Computed values

At the RPBE molecular dynamics level, one impact of a neutral 25 eV He atom on pristine W(100) (θ = 0°, trajectory passing 1.86 Å from one outermost W and 1.99 Å from a second outermost W, substrate at 0 K) (remark: not checked against measurements; the slab relaxed to another structure in this functional; one trajectory, not a mean) shows a maximum recoil energy of any slab atom of 1.98 eV.